First-principles data

Formula  Space group  System  Functional  Remark  Result
GaMe3 adsorbed on AlN(10-10), with one OH on each top Al and one H on each top N  -  coverage 1.08 × 10¹⁴ cm⁻², molecular state  r2SCAN+rVV10  the surface is metastable, as it has a lower form  surface preparation energy (distortion to the adsorption geometry) 0.22 eV; ΔE_def of the adsorbate 0.21 eV; interaction energy of the deformed adsorbate and surface -1.41 eV; nonlocal dispersion contribution to the adsorption energy -0.35 eV
Si  Fd-3m, #227  As substituting for Si at the vacancy-type Frank partial dislocation, Burgers vector 1/3⟨111⟩, line along ⟨110⟩, fault plane (111), core structure: 5/7 ring, with every atom fourfold, one defect per 15.4 Å of line  r²SCAN  this method missed its lab check  defect–dislocation interaction energy, attraction counted as positive, Fermi energy 0.15 eV above the valence band edge 0.35 eV; defect–dislocation interaction energy, attraction counted as positive, Fermi energy 0.54 eV above the valence band edge 0.35 eV
intermediate in the gas-phase ligand-exchange reaction WHCl₅ + BH₃ → WH₂Cl₄ + BH₂Cl  -  singlet state, after bond formation but before bond cleavage  PW6B95-D3(BJ)//ωB97X-D3(BJ)  not checked against measurements  relative enthalpy at 298 K (vs. separated reactants) -133.9 kJ mol⁻¹
clean Ag(111)  -  ordered monolayer of the alcohol C8H18O (R-OH → RO* + ½ H2, R = octyl), coverage 5.56 molecules nm⁻², 2 per surface cell  rev-vdW-DF2  this kind of calculation missed its lab check; such changes were mostly too negative  work-function modification Δϕ due to the coating -0.78 eV
2H-WSe2 (P63/mmc) with Br on 6.25% of the Se sites (2.0×10²¹ cm⁻³)  -  bulk layered crystal, periodic array of neutral dopants, at the undoped r2SCAN+rVV10 lattice, no spin-orbit coupling  TASK on r2SCAN+rVV10 geometries  not checked against measurements; the band is ill-defined at some k-points  retained spectral weight (unfolded band, Fermi surface) 66 %; relative Br weight in the band's Fermi-surface states 3.6 %; projection of the pristine host band onto the atom the dopant replaces, at the Fermi surface 2.3 %
clean Pt(111)  -  Cl atom (bonded to 3 Pt of the surface) of reacted HCl (split into Cl (on Pt) and H (on Pt)), adsorption density 0.94 nm⁻²  PBEsol ΔSCF on r2SCAN+rVV10 geometries  not checked against measurements; other products may be lower  BE(Cl 2p3/2) + Φ(adsorbate-free surface) − BE(Cl 2p3/2, Cl bonded to H in HCl gas) -2.96 eV
reactant complex of the gas-phase protolysis Ti(N(CH3)2)3Cp + CH3OH → Ti(N(CH3)2)3(CH3O) + CpH  -  multiplicity = 1  PW6B95-D3(BJ)//ωB97X-D3(BJ)  not checked against measurements  relative enthalpy at 298 K (vs. separated reactants) -27.5 kJ mol⁻¹
monoclinic HfO₂(-111) hydroxylated to 2.3 bridged and 2.3 terminal OH groups/nm²  -  O atom (bonded to C) of intact adsorbed Co(CO)3(NO), adsorption density 0.76 nm⁻²  PBEsol ΔSCF on r2SCAN+rVV10 geometries  not checked against measurements; a bond of the surface opens  O 1s BE shift (reference: O attached to C in Co(CO)₃(NO) vapor) -1.82 eV
Al(C2H5)(EtCp) adsorbed on Al-terminated NiAl(100)  -  -  r2SCAN+rVV10//rev-vdW-DF2  the same calculation in rev-vdW-DF2 missed its lab check; an adsorbate's ring lies on the surface, and has nearly left its metal; some starts fell apart, so it may be short-lived  reaction energy of formation from solid aluminum, gaseous CH₄ and gaseous H₂ 7.15 eV
aqueous species Ag(C₂H₄NO₂)(OH)⁻  -  linear, singlet, ligand bound by 1 amine N; ligand, in any protonation state: glycinate  ωB97M-V/SMD//B3LYP-D4 with no outer waters  -  net atomic charge of silver from intrinsic atomic orbitals 0.63 e; glycinate group charge from IAO analysis -0.83 e; partial charge on the hydroxide ligand from intrinsic atomic orbital analysis -0.80 e; highest IAO charge on any H atom 0.365 e
amorphous 5:1:6 indium-gallium-zinc oxide  -  In atom (neighbours O at 1.99, 2.03, 2.07 and 2.16 Å; nearest metal Zn at 3.16 Å; 2.38 Å from the defect) at an O vacancy (charge +2; the missing O was bonded to 3 In and 1 Ga; nearest metals In at 2.4 Å, In at 2.5 Å, Ga at 2.6 Å, In at 2.8 Å and Zn at 3.4 Å)  HSE06 ΔSCF on r2SCAN geometries  not checked against measurements; a learned potential made the glass; without the cell's charged background, about 0.2 eV higher per unit of positive charge  core-electron binding energy shift ΔCEBE of In 3d from the In mean in the defect-free film 0.17 eV
IrSi  Pnma, #62  freestanding 3.14-nm-thick (001)-oriented thin film, slab of 40 atomic planes cleaved to leave Si 0.89 Å above the underlying Ir plane on each face, conduction along [100] at 300 K  r²SCAN  not checked against measurements  ballistic conductance divided by width (Gb/W) 5.67 G₀/nm; Sharvin conductance per unit cross section GSh/A 0.140 ×10¹⁵ S/m²; area-normalized ballistic conductance relative to bulk 0.744; ratio of electrical conductivity to that of the bulk for a common constant relaxation time 0.462
Nb  Im-3m, #229  substitutional Re (Nb site) at the 1/2⟨111⟩ dislocation of edge character, dislocation with b = 1/2⟨111⟩ lying along ⟨112⟩ in the (110) slip plane, defect–image distance 8.0 Å along the line  GGA-PBEsol  -  shortest interatomic distance to Re in the bulk crystal 2.78 Å; q_Löwdin(Re), bulk 0.16 e
ordered Hf₀.₅Zr₀.₅O₂  Pc, #7  defect pair of scandium replacing hafnium and an interstitial hydrogen atom, polar orthorhombic phase, Hf and Zr in alternate (001) planes, charge -1, spin 1/2, about C1 symmetry, nucleus: Zr with 7 O at 2.06 to 2.30 Å, with the most spin  r2SCAN on HSE06 geometries  hardly checked against measurements for such a metal; this charge is never the stable one; much of the isotropic part may be the PAW potential's error; the isotropic part is numerically unsure by about 3 MHz; the orbital term is left out, and may be large; the isotropic part lacks core polarization; in a test radical the isotropic part was over 25% off the all-electron value  isotropic ⁹¹Zr HFCC 31.9 MHz
NiSi(010) (clean surface, Pnma indexing, b = shortest axis)  -  C atom (in C2H6Pt; bonded to 3 H and Pt, and to Ni of the surface) of reacted Pt(MeCp)Me3 (split into C2H6Pt (on Ni and Si), C6H7 (on Ni and Si) and CH3 (on Si)), adsorption density 0.89 nm⁻²  r2SCAN ΔSCF on r2SCAN+rVV10 geometries  its lab check passed, but had no case like this; the thin slab distorts; the surface is metastable, as it has a lower form; other products may be lower  C 1s core-level binding energy relative to EF (calibrated against one experimental peak) 283.37 eV
Ru  Fm-3m  cleavage on the (311) plane, cut between atomic planes 1.14 Å apart  r2SCAN+rVV10 on r2SCAN geometries  not checked against measurements; r2SCAN probably overstates the clean faces' magnetism  ideal work of separation to form two surfaces relaxed with (1×1) periodicity 7.21 J/m2; sum of the unrelaxed surface energies of the two cleavage faces (γ1 + γ2) 7.58 J/m2; ideal cleavage strength (rigid separation, estimated at the opening where the r2SCAN stress peaks) 42.2 GPa
breaking of the Si-O bond in a cluster model of SiO₂, Si(OSiH₃)F₂-OSiH₃, on reaction with H₃PO₄ in the aqueous phase  -  no added explicit water, 1 mol L⁻¹ etchant, associative reaction path  ωB97M-V/SMD//B3LYP-D4  this method missed its lab check  free energy of the pre-reaction complex with respect to the isolated reactants at 25 °C 24.1 kJ mol⁻¹; Gibbs free energy change at 25 °C from the separated reactants to transition state 1 (Si-O bond-forming step) 42.1 kJ mol⁻¹; ΔG(INT) vs. separated reactants (adduct, 25 °C) 34.8 kJ mol⁻¹; Gibbs free energy of TS2 (Si–O bond cleavage with H transfer) relative to the separated reactants at 25 °C 62.8 kJ mol⁻¹; relative Gibbs energy of the post-reaction complex (25 °C, separated reactants as zero) 40.5 kJ mol⁻¹
GaAlAs2 (P-4m2) with Mg on 12.5% of the Ga sites (1.4×10²¹ cm⁻³)  -  ordered alloy, periodic array of neutral dopants, at the undoped r2SCAN lattice, no spin-orbit coupling  TASK on r2SCAN geometries  not checked against measurements  impurity scattering potential for holes (rms matrix element times cell volume) at q = 0.78 Å⁻¹ and 0.23 eV from the valence band edge 53 eV Å³
the reaction SiFI3* → SiI3* + F* on Si/Ti-terminated C54-TiSi2(131) (axes a < b < c)  -  -  optB88-vdW//rev-vdW-DF2  the same calculation in rev-vdW-DF2 missed its lab check; the path may rise further; it probably has a faster way to split; only an estimate, as no saddle converged  ETS relative to the gas-phase reactant -2.04 eV
gaseous Si(NMe2)  -  name: (dimethylamido)silicon  G0W0@ωB97X-D3(BJ)//ωB97X-D3(BJ)  not checked against measurements  binding energy of occupied level 1, counted from the highest, with levels of like energy grouped 6.7 eV; binding energy of occupied level 2, counted from the highest, with levels of like energy grouped 9.7 eV; binding energy of occupied level 3, counted from the highest, with levels of like energy grouped 10.1 eV; binding energy of occupied level 4, counted from the highest, with levels of like energy grouped 10.8 eV; binding energy of occupied level 5, counted from the highest, with levels of like energy grouped 13.5 eV; binding energy of occupied level 6, counted from the highest, with levels of like energy grouped 14.0 eV
am-In₂O₃  -  In atom (bonded to 5 O; 3.60 Å from the defect) at an O vacancy (charge +2; the missing O was bonded to 4 In; nearest metals In at 2.2 Å, In at 2.6 Å, In at 2.7 Å, In at 2.8 Å and In at 3.6 Å)  HSE06 on r2SCAN geometries  such values missed their lab check, which had only other elements; a learned potential made the glass; includes a lasting rearrangement of the glass  ¹¹⁵In quadrupole coupling C_Q (eQV_zz/h) -220 MHz
cubic ZnS  -  sulfur-on-zinc antisite, spin state with total moment 0 μB for defect charge 0 and 1 μB for defect charge -1  r²SCAN  -  configuration-coordinate difference ΔQ between the q = 0 and q = -1 equilibrium geometries 5.45 amu^½ Å; maximum ionic displacement between the 0 and -1 charge states 0.67 Å
freestanding (010)-oriented nonpolar Pbcn ZrO₂ thin film with a thickness of 6 cation layers  -  2 adsorbed H₂O per face per 26 Å² surface unit cell, indices based on a 5.0 × 5.6 × 5.2 Å unit cell  r2SCAN+rVV10  not checked against measurements; the Pbcn crystal isn't quite a minimum; it may have no barrier to the lower form; only metastable  effective coordination number (ECN) in cation layer 1 from the surface, top and bottom averaged 5.7; effective coordination number (ECN) in cation layer 2 from the surface, top and bottom averaged 5.7; effective coordination number (ECN) in cation layer 3 from the surface, top and bottom averaged 5.8
Ge(111), with one H on each top Ge atom  -  etch step Cl(g) → Cl (on its neighbour Ge), with the surface's Ge-Ge parted (the first reaction of Cl• near the Ge-Ge back bond of (*Ge)GeCl3; once the site has reacted with 2 HCl), 1.25 nm² cell  r2SCAN+rVV10  this method missed its lab check on barriers; another bond may react more easily; no saddle was found; semilocal DFT tends to lower or remove radicals' barriers  energy barrier from the start of the reaction path 0.00 eV